Formula; Space group; lab value; Functional; Remark; Result
AlC₃NH₈Cl₂; P1̄; -; r2SCAN+rVV10; -; "gap slope with pressure 88.4 meV/GPa; calculated gap slope with log volume -0.98 eV; calculated least direct gap slope with log volume -0.57 eV; hydrostatic bulk modulus 11.1 GPa"
melilite-type Be₂Er₂GeO₇; -; -; r2SCAN meta-GGA; 4f levels left out; "gap slope with pressure 28.6 meV/GPa; calculated gap slope with log volume -4.90 eV; calculated least direct gap slope with log volume -4.90 eV; hydrostatic bulk modulus 171 GPa"
Sr2Ca2SbAsO; I4mm; -; r2SCAN+rVV10; -; "gap slope with pressure -36.4 meV/GPa; calculated gap slope with log volume 1.94 eV; calculated least direct gap slope with log volume 2.06 eV; hydrostatic bulk modulus 53.3 GPa"
TaPrNaKO₅; P4/nmm; -; r2SCAN meta-GGA; 4f levels left out; "gap slope with pressure 7.3 meV/GPa; calculated gap slope with log volume -0.59 eV; calculated least direct gap slope with log volume -0.60 eV; hydrostatic bulk modulus 80.3 GPa"
alpha-ZnCl₂; -; ZnCl2 (distorted CdI2 type): bulk modulus 45 GPa (high-pressure phase); r2SCAN+rVV10; -; "gap slope with pressure -38.1 meV/GPa; calculated gap slope with log volume 0.59 eV; calculated least direct gap slope with log volume 0.59 eV; hydrostatic bulk modulus 15.4 GPa"
Mo₂WO₆; P4₂/mnm; -; r2SCAN+U; -; "gap slope with pressure -14.9 meV/GPa; calculated gap slope with log volume 3.26 eV; calculated least direct gap slope with log volume 2.97 eV; log moment slope with log volume 0.37; hydrostatic bulk modulus 219 GPa"
AuF₃; P6₁22; -; r2SCAN+rVV10; -; "gap slope with pressure -76.6 meV/GPa; calculated gap slope with log volume 2.20 eV; calculated least direct gap slope with log volume 1.70 eV; hydrostatic bulk modulus 28.7 GPa"
Li3Gd(BO3)2; P21/c; -; r2SCAN meta-GGA; -; "gap slope with pressure 46.8 meV/GPa; calculated gap slope with log volume -3.96 eV; calculated least direct gap slope with log volume -3.96 eV; log moment slope with log volume 0.01; hydrostatic bulk modulus 84.6 GPa"
CaSr₃S₄; P4/mmm; -; r2SCAN+rVV10; -; "gap slope with pressure -38.5 meV/GPa; calculated gap slope with log volume 2.16 eV; calculated least direct gap slope with log volume 2.16 eV; hydrostatic bulk modulus 56.1 GPa"
SrPb₂Br₆·5H₂O; C2/c; -; r2SCAN meta-GGA; -; "gap slope with pressure 38.4 meV/GPa; calculated gap slope with log volume -0.84 eV; calculated least direct gap slope with log volume -1.67 eV; hydrostatic bulk modulus 21.8 GPa"
Cu2CrSe4; I-42m; -; r2SCAN+rVV10; -; "gap slope with pressure 15.6 meV/GPa; calculated gap slope with log volume -0.43 eV; calculated least direct gap slope with log volume 0.00 eV; hydrostatic bulk modulus 27.7 GPa"
CrPSe₃S; C2/m; -; r2SCAN+rVV10; -; "gap slope with pressure -51.7 meV/GPa; calculated gap slope with log volume 1.28 eV; calculated least direct gap slope with log volume 1.28 eV; log moment slope with log volume 0.18; hydrostatic bulk modulus 24.6 GPa"